First-principles data

HSE06 ΔSCF on r2SCAN geometries gives Al on Ga's site next to interstitial F in InGaZnO4 (P2/m) (Ga and Zn ordered in rows, charge -1, atom: O with 1 Ga at 1.81 Å, 1 Al at 1.90 Å, 2 Zn at 2.18 Å and 1 F at 2.27 Å, 1.9 Å from the defect) (remark: such values missed their lab check) a core-level O 1s binding-energy shift (relative to the same site in the perfect crystal) of -1.07 eV and a core-level O 1s binding-energy shift (relative to the mean over O's sites in the perfect crystal) of -0.80 eV.

r2SCAN+rVV10 predicts that the reaction O-H* + SiH(NMe2)3 → O-SiH(NMe2)2* + HNMe2 (first ligand exchange) on OH-terminated α-Al2O3(0001) with a bridging-OH coverage of 15.3 per nm² (in-plane supercell area 1.37 nm²) (remark: this method missed its lab check on barriers) has a transition-state energy (relative to the separated reactants) of 0.68 eV and a reverse barrier (from the adsorbed products) of 1.81 eV.